Simulation summary

| crystal | system | functional | result |
|---|---|---|---|
| TS3 for Hf–O cleavage by HF in the HfO$_{2}$ cluster model Hf(OH)$_{3}$-OHf(OH)$_{3}$ in aqueous solution | 4 further explicit waters, etchant at 1 mol/L, a path on which the metal first binds the new group; at this point: Hf-O breaks | B3LYP-D4/C-PCM | internuclear distance of the scissile Hf–O bond to the leaving group 2.834 angstrom; imaginary frequency (absolute value) 105 cm-1 |
| gas-phase ligand exchange via proton transfer HfCl$_{4}$ + CH$_{3}$CH(CH$_{3}$)OH → Hf(CH$_{3}$CH(CH$_{3}$)O)Cl$_{3}$ + HCl | - | ωB97X-D3(BJ) | distance between the newly bonded Hf and O atoms in the first product 1.87 angstrom; Mayer bond order (MBO) of the newly formed Hf–O bond in the first product 1.19; net atomic charge of Hf in the first product by Hirshfeld partitioning 0.70 e; H-Cl bond length in the second product (bond formed by the reaction) 1.28 angstrom; H-Cl Mayer BO (bond formed, product 2) 0.99 |
| HfO$_{2}$ model cluster HfF$_{3}$-OHf(OH)$_{3}$ at the second transition state of its hafnium–oxygen bond scission by HF in aqueous medium | 3 further explicit waters, etchant at 1 mol/L, a path on which the metal first binds the new group; at this point: Hf-O breaks | B3LYP-D4/C-PCM | internuclear distance of the scissile Hf–O bond to the leaving group 3.220 angstrom; imaginary frequency (absolute value) 98 cm-1 |
| second transition state in the aqueous cleavage of the Hf-O bond of Hf(OH)3-OAl(OH)2(H2O) (a cluster model of doped or mixed HfO2) by H3PO4 | 3 further explicit waters, etchant at 1 mol/L, a path on which the metal first binds the new group; at this point: Hf-O breaks | B3LYP-D4/C-PCM | internuclear distance of the scissile Hf–O bond to the leaving group 3.052 angstrom; imaginary frequency (absolute value) 100 cm-1 |